Calculations on MgIn₂VF₆ in Fm-3m with r2SCAN+U yield an avg. spin mag. moment per V (own + induced) of 3 μB. Calculations on FeVO₃ in P2₁/c with r2SCAN+U yield an avg. spin mag. moment per Fe (own + induced) of 4 μB and an avg. spin mag. moment per V (own + induced) of 1 μB. Calculations on LaMnInTe₃ in Pnma with r²SCAN yield an avg. spin mag. moment per Mn (own + induced) of 4.89 μB. Calculations on Fe₂PdAl₃ in P4/mmm with r²SCAN (remark: With all its spins parallel, the crystal lies 37 meV per spin above this order in r2SCAN, which is far less than in the model. So its spins don't follow the model, and none of these values can be relied on) yield an avg. spin mag. moment per Fe (own + induced) of 1.77 μB. Calculations on Ag₂PdF₈ in P2₁/c with r²SCAN yield an avg. spin mag. moment per Ag (own + induced) of 1 μB. With r2SCAN+U, we obtain for MgIn2CrF6 in I4/mmm an avg. spin mag. moment per Cr (own + induced) of 4 μB. With r2SCAN+U+rVV10, we obtain for KLiFe₂Cl₈ in C2/m an avg. spin mag. moment per Fe (own + induced) of 5 μB. With r²SCAN, we obtain for Mg₂Co₃CrS₈ in R-3m an avg. spin mag. moment per Cr (own + induced) of 3 μB. Calculations on YFe₂Si₂ in I4/mmm with r²SCAN yield an avg. spin mag. moment per Fe (own + induced) of 2.51 μB. Calculations on TiVF₆ in Fm-3m with r2SCAN+U yield an avg. spin mag. moment per V (own + induced) of 3 μB. Calculations on CaMg₂TcN₄ in Pmn2₁ with r²SCAN yield an avg. spin mag. moment per Tc (own + induced) of 1 μB. Calculations on MnInCl₆ in C2 with r2SCAN+U+rVV10 yield an avg. spin mag. moment per Mn (own + induced) of 4 μB. With r²SCAN, we obtain for Nb₂CrCo₃ in R-3m an avg. spin mag. moment per Cr (own + induced) of 0.92 μB and an avg. spin mag. moment per Co (own + induced) of 1.34 μB. With r²SCAN, we obtain for Ti₄TaCo in Cmmm an avg. spin mag. moment per Co (own + induced) of 1.25 μB. With r2SCAN+U, we obtain for EuMn2P2 in P-3m1 an avg. spin mag. moment per Eu (own + induced) of 6.99 μB and an avg. spin mag. moment per Mn (own + induced) of 4.4 μB. Calculations on potassium cobalt formate in C2/c with r2SCAN+U yield an avg. spin mag. moment per Co (own + induced) of 3 μB.